Computed values

crystal, case, theory, remark, result
"silanol-terminated SiO₂(101) in the α-cristobalite structure, αOH = 4.9 OH/nm² (single silanols only)", "reaction O-AlCl2* + H → O-AlCl* + HCl (ligand's removal by a hydrogen atom; following O-H* + AlCl3 → O-AlCl2* + HCl; the grafted Al is bonded to one O and one OH of the surface), 1.63 nm² surface cell", HSE06-D3(BJ)//r²SCAN+rVV10, not checked against measurements, "adsorption energy before reaction (negative if bound) -0.04 eV; reaction energy (from the separated reactants to the separated products) 0.95 eV; reaction energy (from the separated reactants to the adsorbed products, before desorption) 0.55 eV; desorption energy of the gaseous product 0.40 eV"
unpassivated Si(111)-2×2 surface with silicon adatoms, "reaction PH3(g) → PH2* + H* (dissociative adsorption; PH2 goes to the Si rest atom and H to the Si adatom) at an adatom and the nearest rest atom (bare Si and bare Si), 1.54 nm² surface cell", rev-vdW-DF2//r²SCAN+rVV10, not checked against measurements; the path was followed in a higher electronic state; the surface has already gained unpaired spins, adsorption energy before reaction (negative if bound) -0.39 eV